First-principles data

Within r²SCAN, a-(PbO)₀.₃₀₅(ZnO)₀.₁₇₉(La₂O₃)₀.₀₅₃(TeO₂)₀.₄₆₃ (remark: a learned potential made the glass) is found to have a low-frequency dielectric constant of 18.004.